Calculated properties

HSE06 on r²SCAN geometries gives a Zn atom (bonded to 4 O; 2.95 Å from the defect) at interstitial H (charge +1; as a hydroxyl; nearest metals Ga at 2.4 Å, Zn at 2.4 Å, Ga at 2.9 Å, Zn at 3.0 Å and In at 3.3 Å) in amorphous indium gallium zinc oxide with an atomic ratio of In:Ga:Zn = 2:1:2 (remark: such values missed their lab check; a learned potential made the glass) a C_Q (e²qQ/h) of ⁶⁷Zn of 22.5 MHz. harmonic transition-state theory on RPBE//rev-vdW-DF2 predicts that SiH₂I₂* dissociation into SiH₂I* and I* on Si-terminated NiSi₂(111) with 15.6 preadsorbed Ni atoms per nm² (simulation cell of 1.15 nm² in the surface plane) (remark: an adsorbed state may be short-lived; it may split as it lands) has a log10 of the forward rate constant in s⁻¹ at 200 °C of 12.0, a log10 of the forward rate constant in s⁻¹ at 300 °C of 12.1 and a log10 of the forward rate constant in s⁻¹ at 400 °C of 12.1. rev-vdW-DF2 gives the bond scission of adsorbed CH₃N(CH₂)NH that gives CH₃N(CH)NH* and H* on platinum (111) (remark: not checked against measurements) a surface reaction energy ΔE, each adsorbate in its own cell of -0.05 eV. r²SCAN ΔSCF on HSE06 geometries gives an Al atom (bonded to 5 O at 1.78 to 2.02 Å; 4.0 Å from the defect's centre; 0.1 Å into the amorphous InGa3Zn2O8 from the interface) at an O vacancy with added S (charge +6; 0.3 Å into the amorphous InGa3Zn2O8 from the interface) in a stack of amorphous InGa₃Zn₂O₈ capped with amorphous Al₂O₃ (remark: atoms' shifts narrowly missed their lab check; one small model of the interface; includes a wider rearrangement of the stack; an unsure alignment; atoms move off their sites; the passivant doesn't stay bonded at the defect; the frozen core made Al's shifts 12% off in test molecules; includes this model's interface dipole) an Al 2p binding energy shift relative to the average inside the defect-free amorphous Al₂O₃ of 0.59 eV.